mBJ run on B1 PbTe finished: theoretical largest eigenvalue gap in the neighborhood of the Fermi level = 1.217 eV, theoretical HOMO-LUMO energy gap ΔE_HL = 1.217 eV; vs measured: band gap = 0.31 eV (rock salt, 300 K)
HSE run on NpCu2Ge2 (I4/mmm) finished: magnetization M = 0.77 μ_B/atom
GGA-PBEsol run on RuCoNi2(11-20) surface (P-6m2), 6.4 Å film finished: near-Fermi-level density of states (DOS, window half-width ≈ 0.2 eV) = 1.519 states/eV per atom, spin polarization near the Fermi level = -43.27 %, largest single-site spin moment (m_max) = 1.916 Bohr magnetons
rVV10 run on PtPdTe3S, Au substituting for Pt in a sheet, 1 in 4 (remark: doubtful) finished: work function Φ = 4.59 eV
HLE16 run on RbGeSbBr6(11-20) surface (P312), 3.6 Å film finished: EA = 4.97 eV
HSE run on PdIn (C2/m), neutral palladium on the indium site (next to 5 In and 6 Pd), 30-atom cell, In-rich (remark: doubtful: it includes the strain energy of another functional's geometry) finished: defect formation energy = 2.27 eV
HSE run on Sc3Cu2Ga3 (Cmcm), lutetium at the scandium position (next to 4 Cu, 7 Ga and 4 Sc), 1 in 18 finished: near-Fermi-level density of states (DOS, window half-width ≈ 0.4 eV) = 0.422 states/eV per atom
r²SCAN run on V2Fe3Ge (P63/mmc), neutral missing iron atom, 36-atom cell (remark: doubtful) finished: average outward movement of the atoms coordinating the defect site = -0.021 angstrom, largest displacement of a host atom = 0.289 angstrom
PBEsol+SOC run on Co (Fm-3m) finished: magnetization M = 1.58 μ_B/atom; vs measured: saturation moment per atom = 1.8 μB (fcc)
BLYP run on SrAg2GaSn(010) surface (Imm2), 6.7 Å film (remark: doubtful) finished: near-Fermi-level density of states (DOS, window half-width ≈ 0.2 eV) = 0.430 states/eV per atom
r²SCAN run on SrZnGa (Imm2) finished: atomic volume = 23.5 A^3/atom
HISS run on AlBiO4 (Cmmm) finished: theoretical HOMO-LUMO energy gap ΔE_HL = 2.373 eV
HSE12s run on LaFe4Cu3O12 (Im-3), neutral copper on the iron site, 40-atom cell (remark: doubtful) finished: largest single-site spin moment (m_max) = 4.217 Bohr magnetons
BEEF-vdW run on Ti3AgS6 (P-31c), neutral titanium self-interstitial, 40-atom cell, from the pure elements (remark: doubtful: it includes the strain energy of another functional's geometry) finished: defect formation energy = -1.12 eV
DFT-LDA run on ScSe(11-20) surface (P63/mmc), 7.5 Å film finished: work function Φ = 3.50 eV
SevenNet-0 (machine-learned potential) run on MgPt5Pd2 (I4/mmm), (100) surface, 5.8 Å film finished: surface energy σ = 1.73 J m-2